Simulation summary

According to a mean-field microkinetic model on optB88-vdW//rev-vdW-DF2 (worse than guessing on published processes), thermal TaSi2 ALD with the tantalum precursor Ta((CH3)3CN)(N(CH3)2)3 pulsed before the co-reactant Si3H8 on silicon-terminated TaSi2(10-12) (doses: 10 Pa for 2 s then 100 Pa for 10 s, with 5 s purges) (remark: this model missed its lab check; growth from the precursor alone may be false; the model has no sink for the precursor's carbon, so any that stays limits growth; saturation is unsure, as dense layers rebuild the surface; no growth of TaSi2, with solid Si3N4 favoured; that may be false, as this functional puts deposition too far uphill; the precursor alone deposits more if its residues can form a compound) has a net GPC (Si, 400 °C) of 0.00 atoms/nm².
According to HSE06 at r2SCAN's lattice, a missing germanium atom neighboring the hydrogen interstitial (v_Ge–H_i) in α-quartz GeO2 (defect charge -1, C1 point symmetry) has a bond length r(H–O) at the defect centre (72-site cell, one-point Brillouin-zone sampling) of 1.020 angstrom, a hydrogen–oxygen contact distance to the closest acceptor in front of the defect's H (supercell of 72 sites, single-k-point sampling) of 1.552 angstrom and a d(O–O) at the defect (72-site cell, 1 k-point) of 1.438 angstrom.